Simulation summary

Compound  Space group  Case  Method  Remark  Result  measured
Cu2HgSiS4  Pmn21  Sn substituting for Si, 1 in 4  r²SCAN  -  substitution energy 1.08 eV  -
Ta2MoN3  P-62m  neutral Ta-on-Mo antisite, 36-atom cell, from the pure elements  SCAN+rVV10  doubtful: it includes the strain energy of another functional's geometry  formation energy -2.21 eV  -
Cs5AuO2Se  P4/mmm  Pt substituting for Au, 1 in 4  DSH  -  computed gap between filled and empty levels 3.344 eV; net spin moment of the cell 1 μB; largest spin moment on one atom 0.606 μB  -
tetragonal intermetallic Fe3Al  P4/mmm, no. 123  -  optB88-vdW  -  density of states within about 0.4 eV of the Fermi level 1.067 states/eV per atom; spin polarisation near the Fermi level -13.26 %; largest spin moment on one atom 2.282 μB  Fe3Al (Fm-3m): ordered moment = 2.2 μB (for Fe, Fe_I site with eight Fe neighbours, ordered compound)
tetragonal intermetallic NbPd14Zn  P4/mmm, no. 123  In replacing Pd (In_Pd) (site 1 of 5), 1/28 substitution  HSE06  -  density of states within about 0.4 eV of the Fermi level 0.602 states/eV per atom  -
Rb2KRhCl6  P-3m1  -  PET-OMat-S+D3(BJ) (machine-learned potential)  -  volume 31.9 Å³ per atom  -
In3Ga3SSe5  -  Zn replacing Ga (Zn_Ga) (next to 1 In, 2 S and 1 Se) in a sheet, 1/9 substitution  r2SCAN+rVV10  -  ionization energy 5.97 eV  -
NaAlP2S6  Fdd2  Br substituting for S (site 2 of 3), 1 in 24  HSE06  -  lattice constant a 8.180 Å; lattice constant b 11.19 Å; lattice constant c 21.16 Å; change in volume per atom 1.069 %  -